## HgZn2S3 [Fdd2]
Stillinger-Weber (force field) results
isotropic shear modulus μ (Hill approximation): 22.85 GPa
VRH-averaged elastic modulus E: 62.44 GPa
polycrystalline Poisson's ratio ν (Hill average): 0.366
longitudinal acoustic velocity (polycrystalline average): 4.431 km/s
aggregate shear-wave velocity V_S: 2.036 km/s
Debye temperature from elastic wave velocities: 245.8 K

## (0001) Pt6Ga8Si surface [R-3], 10.5 Å film
HSE12s results
remark: doubtful: it includes the strain energy of another functional's geometry
surface energy γ: 1.23 J/m2